{"formula": "substitutional Pt at the Si site 1.6 Å below the Ni/Si-terminated NiSi(010) surface", "case": "c > a > b cell setting", "xc": "rev-vdW-DF2", "remark": "a host atom moved far off its site", "height of Pt above the clean surface's top atoms [Å]": -1.28, "displacement of Pt from the lattice site [Å]": 0.63, "distance from Pt to the nearest Si [Å]": 2.33, "distance from Pt to the nearest Ni [Å]": 2.47, "Bader charge of Pt [e]": -0.93, "largest displacement of a host atom [Å]": 1.40}
{"formula": "Pt in place of one Si atom 4.4 Å below the Si-terminated tetragonal MoSi2(112) surface", "xc": "rev-vdW-DF2", "height of Pt above the clean surface's top atoms [Å]": -4.21, "displacement of Pt from the lattice site [Å]": 0.19, "distance from Pt to the nearest Si [Å]": 2.51, "distance from Pt to the nearest Mo [Å]": 2.67, "Bader charge of Pt [e]": -1.15, "largest displacement of a host atom [Å]": 0.22}
{"formula": "one Pt atom filling a single Si vacancy in the top atomic layer of the Si-terminated (10-12) facet of TaSi2", "xc": "rev-vdW-DF2", "height of Pt above the clean surface's top atoms [Å]": 0.21, "displacement of Pt from the lattice site [Å]": 0.24, "distance from Pt to the nearest Ta [Å]": 2.66, "distance from Pt to the nearest Si [Å]": 2.67, "Bader charge of Pt [e]": -0.90, "largest displacement of a host atom [Å]": 0.10}